Task: estimate the r²SCAN+rVV10 result for the (001) facet of Nb<sub>3</sub>Se<sub>2</sub> (space group I4/mmm).
Answer: surface energy 0.2 J/m2

Q: What does r2SCAN give for the (1-14) facet of PrBi<sub>7</sub>Zr<sub>6</sub>O<sub>24</sub> (space group P1)?
A: The surface energy is 1.0 J/m2.

Q: What does r²SCAN+rVV10 give for the (011) surface of LiNdS2 (space group P21/c)?
A: The surface energy is 0.8 J/m2.

Q: What does r²SCAN+rVV10 give for the (201) surface of Sb3Te2Se2 (space group C2/m)?
A: The surface energy is 0.3 J/m2.

Q: What does r²SCAN+rVV10 give for the (131) facet of Y<sub>6</sub>GaSe<sub>2</sub>S<sub>3</sub> (space group C2/m)?
A: The surface energy is 0.9 J/m2.

Q: What does r²SCAN+rVV10 give for the (010) facet of Cu<sub>2</sub>ZnIn<sub>2</sub>S<sub>5</sub> (space group Cm)?
A: The surface energy is 0.7 J/m2.

Task: estimate the r²SCAN+rVV10 result for the (012) facet of Y<sub>2</sub>GaSn (space group P2<sub>1</sub>/m).
Answer: surface energy 1.2 J/m2

Q: What does r²SCAN+rVV10 give for the (31-1) surface of Rb2Pb2Te3 (space group C2/c) (remark: perhaps lowered by a distortion)?
A: The surface energy is 0.3 J/m2.

Task: estimate the r2SCAN result for the (031) facet of Sc<sub>5</sub>Pd<sub>2</sub>Ga<sub>5</sub> (space group Immm) (remark: perhaps lowered by a distortion).
Answer: surface energy 1.4 J/m2

Q: What does r²SCAN+rVV10 give for the (112) facet of TiV<sub>2</sub>Mo (space group Immm)?
A: The surface energy is 2.7 J/m2.

Q: What does r²SCAN+D4 give for the (001) facet of AgHgBr<sub>3</sub> (space group P2<sub>1</sub>/m)?
A: The surface energy is 0.2 J/m2.

Q: What does r2SCAN give for the (10-14) surface of Ta4Nb3 (space group R-3m)?
A: The surface energy is 2.6 J/m2.

Q: What does r2SCAN give for the (111) facet of Li<sub>2</sub>In<sub>2</sub>SiS<sub>6</sub> (space group Cc)?
A: The surface energy is 0.4 J/m2.

Q: What does r²SCAN+rVV10 give for the (001) facet of Y<sub>2</sub>Zn<sub>5</sub>Si (space group P2<sub>1</sub>/m)?
A: The surface energy is 1.3 J/m2.

Task: estimate the r2SCAN result for the (101) facet of ZnBe<sub>2</sub>Te<sub>3</sub> (space group Cc).
Answer: surface energy 0.4 J/m2

Q: What does r2SCAN give for the (100) facet of YSbSe<sub>3</sub> (space group Pnma)?
A: The surface energy is 0.2 J/m2.

Q: What does r2SCAN give for the (101) facet of Be<sub>2</sub>SnGeP<sub>4</sub> (space group I-4)?
A: The surface energy is 1.1 J/m2.

Q: What does r2SCAN give for the (110) facet of MnNiAl<sub>2</sub> (space group P4/mmm)?
A: The surface energy is 1.8 J/m2.

Q: What does r²SCAN+rVV10 give for the (001) facet of Sc<sub>2</sub>Te (space group C2/m)?
A: The surface energy is 0.8 J/m2.

Task: estimate the r2SCAN result for the (100) facet of HfSi<sub>2</sub>O<sub>6</sub> (space group C2/c).
Answer: surface energy 1.4 J/m2

Q: What does PBEsol give for the (103) facet of SrAg<sub>2</sub>Au (space group I4/mmm)?
A: The surface energy is 0.4 J/m2.

Task: estimate the r²SCAN+rVV10 result for the (101) facet of Tl<sub>2</sub>ZrTe<sub>3</sub> (space group P2<sub>1</sub>/m) (remark: perhaps lowered by a distortion).
Answer: surface energy 0.4 J/m2

Q: What does r²SCAN+rVV10 give for the (100) surface of Lu2MgTe4 (space group Fd-3m)?
A: The surface energy is 0.6 J/m2.

Task: estimate the r2SCAN result for the (14-50) surface of TcFe12 (space group R-3).
Answer: surface energy 2.6 J/m2

Task: estimate the LDA result for the (10-10) surface of AlTa11N12 (space group R32).
Answer: surface energy 3.0 J/m2

Q: What does r2SCAN give for the (113) surface of Ti3WMo2B4 (space group Amm2)?
A: The surface energy is 3.3 J/m2.

Q: What does r²SCAN+rVV10 give for the (310) facet of HfZr<sub>4</sub>O (space group C2/c)?
A: The surface energy is 2.2 J/m2.

Q: What does r2SCAN give for the (105) surface of Sr3Pd4Sb4 (space group Immm)?
A: The surface energy is 0.7 J/m2.

Q: What does r2SCAN give for the (121) facet of ZnMnGeO<sub>4</sub> (space group Pnma) (remark: perhaps lowered by a distortion)?
A: The surface energy is 1.0 J/m2.

Task: estimate the r2SCAN result for the (111) surface of NaHgAsO4 (space group Cmcm) (remark: perhaps lowered by a distortion).
Answer: surface energy 0.4 J/m2

Task: estimate the r2SCAN result for the (111) facet of La<sub>4</sub>Rh<sub>3</sub>Au (space group Pmm2).
Answer: surface energy 0.8 J/m2

Q: What does r²SCAN+rVV10 give for the (0001) facet of InVCl<sub>3</sub> (space group R-3)?
A: The surface energy is 0.1 J/m2.